Computed values

- Mg_Ga near the interface of the Si₃N₄-capped polar faces of GaN, at a depth of 5.9 Å in GaN, measured from interface 1 between its Ga face (0001) and Si₃N₄: HSE (remark: one site in one model; shallow levels aren't counted) charge state stable throughout the band gap of GaN -1 e